At the r²SCAN level, BaSr₂Hf₂O₇ (barium strontium hafnium oxide) in I4/mmm shows a polaron-renormalised hole mass of 7.7 m₀.

According to r²SCAN, the Mössbauer signal from 193Ir nuclei in Rb₄IrO₅ (rubidium iridium oxide) in I4 has an Ir quadrupole splitting of 9.15 mm/s, an electric field gradient V_zz at Ir of 59.3 ×10²¹ V/m² and an Ir-site field-gradient asymmetry parameter of 0.00.

According to r2SCAN+U shifted to the HSE06 gap, ZnCoPu₂O₈ (zinc cobalt plutonium oxide) in Cmmm has an index of refraction n for 589 nm light of 2.85.

At the r2SCAN + spin-orbit coupling level, the Sr-Co-Ga compound SrCo₂Ga in R3̄m shows a local orbital moment on Ga for spin quantisation along the c axis of -0.004 μ_B and a Ga orbital moment for magnetization along the a axis of 0.006 μ_B.

According to r2SCAN+rVV10 with HSE06 band edges, F-43m CuCl(110) on P-4m2 Si3Ge(112) [diamond structure (110)] (remark: this method missed its lab check) has a barrier height for electrons going from Si₃Ge to CuCl of 0.49 eV.

According to r²SCAN, glassy S₆₅Ga₃₀As₅ has a static dielectric constant ε_0 of 8.856.

At the DD-RSH-CAM level, a Si vacancy defect (v_Si) in orthorhombic dicalcium silicide (remark: further charges may be stable) shows a trap level E_t − E_v (2+/+) of 0.48 eV and a trap depth E_c − E_t (2+/+) of 0.20 eV.

At the r2SCAN + spin-orbit coupling level, Co2NiPdAl4 in R-3m shows a local orbital moment on Co for spin quantisation along the c axis of 0.040 μ_B and a Co orbital moment for magnetization along the a axis of 0.040 μ_B.

According to r²SCAN, the Rh-Ir-Pt compound RhIrPt₆ in C2/m has a Rh-site field-gradient asymmetry parameter of 0.87, an electric field gradient V_zz at Ir of -0.93 ×10²¹ V/m², an Ir-site field-gradient asymmetry parameter of 0.28, an Ir NQCC (absolute value) of 18.3 MHz and a highest Ir NQR frequency of 9.29 MHz.

At the HSE06 + spin-orbit coupling level, MgTa₂N₄ (magnesium tantalum nitride) in Cmcm shows a 600 K thermoelectric power (TEP) without doping of 47 μV/K.

At the r2SCAN + spin-orbit coupling level, BaSn₂VF₈ (barium tin vanadium fluoride) in P1̄ shows an orbital magnetic moment of vanadium with spins along [1 −0.68 0.05] of -0.029 μ_B and an orbital magnetic moment of vanadium with spins along [0.80 1 −0.02] of -0.026 μ_B.

According to r²SCAN, a-Al₀.₈Sc₀.₂O₁.₅ on top of 4H-SiC (remark: a learned potential made the glass) has a density of the dielectric of 3.161 g/cc and a high-frequency dielectric constant of the insulator of 3.013.

According to r²SCAN, the Mössbauer signal from 197Au nuclei in Ba-Au-In compound Ba₂AuIn₇ in P4̄m2 has an Au quadrupole splitting of -0.98 mm/s, an electric field gradient V_zz at Au of -9.23 ×10²¹ V/m² and an Au-site field-gradient asymmetry parameter of 0.00.

At the HSE06 + spin-orbit coupling level, Mg₂Al₂Se₅ (magnesium aluminum selenide) in P3̄m1 shows an intrinsic carrier concentration n_i at T = 900 K of 1.7e+14 cm⁻³.

At the r²SCAN level, the Zr-Mn-Al compound Zr₂Mn₃Al in P6₃/mmc shows an E above hull of 17 meV atom⁻¹.

According to r2SCAN with HSE06 band edges, interstitial Cu in P4ON6 in Pnnm (in equilibrium with the phases into which the crystal would decompose) (remark: further charges may be stable) has a defect formation energy at the valence band maximum (q = +2) of -0.81 eV and a defect formation energy at the valence band maximum (q = +1) of -0.17 eV.